Q: What does HSE06 on r2SCAN geometries give for interstitial Cu at the Ga-core 90° Lomer dislocation in GaAs (gallium monoarsenide) (space group F$\bar{4}$3m) (Burgers vector 1/2⟨110⟩, line along ⟨110⟩, glide plane (001), core structure: 5/7 ring, one defect per 16.0 Å of line) (remark: not checked against measurements; the crystal between the cell's cores is strongly sheared)?
A: The lowest-formation-energy charge state in the dislocation core, E$_F$ − E$_V$ = 47% of E$_g$ is 1 e and the ground-state charge of the defect in bulk material away from the dislocation, Fermi level 47% of the gap above the valence band edge is 1 e.

Q: What does HSE06 on r2SCAN geometries give for Na interstitial at a threading edge dislocation in SiC (carborundum) (space group P6$_3$mc) (4H polytype, b = 1/3⟨11-20⟩, line direction [0001], slip plane (1$\bar{1}$00), lowest-energy core found, defect spacing 10.1 Å along the line) (remark: not checked against measurements)?
A: The ground-state charge of the core-segregated defect with E$_F$ at the middle of the band gap is -1 e, the most stable charge state in the bulk with the Fermi level at mid-gap is 1 e, the (+1/0) transition level above the bulk valence band maximum for the defect at the dislocation core is 1.32 eV and the (0/-1) transition level above the bulk valence band maximum for the defect at the dislocation core is 1.40 eV.